Simulation summary

compound	space group	case	theory	remark	result
SrGaAlSe4	P4/nbm, no. 125	(1 0 0) facet, thickness t = 15.3 Å	GGA-PBEsol	-	theoretical band gap 1.92 eV
Ba7Sb4O	C2/m	neutral Sb vacancy (8-fold site), 36-atom cell, from the pure elements	LDA	doubtful: it includes the strain energy of another functional's geometry	formation energy 4.82 eV
In$_2$PdZr	P4/mmm, tetragonal	-	r²SCAN+D3(BJ)	-	formation energy -0.55 eV/atom
Cu$_2$IrMg$_3$	P$\bar{3}$m1, trigonal	point defect $\mathrm{Fe_{Cu}}$ (site 3 of 3), substituted fraction x = 1/12	r²SCAN	-	spin polarisation near the Fermi level -6.95 %; net spin moment of the cell 3.418 μB; largest spin moment on one atom 3.208 μB
Ta2BP	P63/mmc	(11-20) surface, 5.0 Å film	r²SCAN	-	work function 4.37 eV
CdHg2SeTe2	I-4m2	Sb substituting for Te, 1 in 10	HISS	-	theoretical widest gap near the Fermi level 0.538 eV; theoretical gap between filled and empty levels 0.000 eV
AgPd$_2$Hf(110) slab	P4/mmm, tetragonal	t$_{film}$ = 9.6 Å	GGA-PBEsol	-	theoretical band gap 0.00 eV
ScSbO$_4$	I4$_1$md, tetragonal	point defect $\mathrm{Sn_{Sb}}$, substituted fraction x = 1/4	GGA-PBEsol	doubtful	net spin moment of the cell 0.482 μB; largest spin moment on one atom 0.088 μB
Sc5P4O	I4	Ta substituting for Sc (13-fold site), 20% Ta	LDA	-	density of states within about 0.4 eV of the Fermi level 0.470 states/eV per atom
Ag$_2$Mo$_5$	I4/mmm, tetragonal	-	rMS-RPBEl	-	density of states within about 0.4 eV of the Fermi level 0.800 states/eV per atom
Co$_2$Cu$_9$Sb	P$\bar{3}$m1, trigonal	-	MACE-MPA-0 (machine-learned potential)	not the ground state	volume 12.8 Å³/atom
Zn$_2$Ag$_2$Ba	I4/mmm, tetragonal	point defect $\mathrm{Li_{Zn}}$, substituted fraction x = 1/10	r²SCAN	-	substitution energy 0.08 eV